DFT results

Task: estimate the HSE06 on r²SCAN geometries result for an O atom (bonded to 2 In and 2 Zn; 2.96 Å from the defect) at an O vacancy (charge +2; the missing O was bonded to 2 In, 1 Ga and 1 Zn; nearest metals In at 2.3 Å, Zn at 2.4 Å, In at 2.4 Å, Ga at 2.7 Å and Zn at 3.2 Å) in a-InGaZnO$_4$ (cooling rate 3 K/ps) (remark: such values missed their lab check; a learned potential made the glass).
Answer: ¹⁷O quadrupole coupling constant (C_Q) -2.80 MHz

Q: What does r²SCAN with semicore states give for an O atom (bonded to 2 In and 2 Zn at 1.94 to 2.26 Å) (the higher in coupling of 2 such) in amorphous In-Ga-Zn oxide (In:Ga:Zn = 2:1:2) (defect-free, quenched sample 1) (remark: such values missed their lab check; a learned potential made the glass)?
A: The ¹⁷O quadrupole coupling constant (C_Q) is 2.03 MHz.

Task: estimate the r²SCAN with semicore states result for an O atom (bonded to 3 In and 1 Zn at 2.02 to 2.21 Å) in a-InGaZnO (In:Ga:Zn = 2:1:1) (sample 1, generated by quenching, no defect introduced) (remark: such values missed their lab check; a learned potential made the glass).
Answer: ¹⁷O quadrupole coupling constant (C_Q) 1.98 MHz

Task: estimate the HSE06 on r²SCAN geometries result for an O atom (of a hydroxyl; neighbours Zn at 1.97 Å (which has 4 O), In at 2.15 Å (5 O); H at 0.970 Å; 0.97 Å from the defect) at interstitial H (charge +1; as a hydroxyl; nearest metals Zn at 2.5 Å, In at 2.5 Å, Zn at 2.8 Å, In at 2.8 Å and Zn at 2.8 Å) in a-InGaZnO (In:Ga:Zn = 1:3:6) (remark: such values missed their lab check; a learned potential made the glass; the sign means little, as η is near 1).
Answer: ¹⁷O quadrupole coupling constant (C_Q) -7.21 MHz and quadrupolar asymmetry 0.93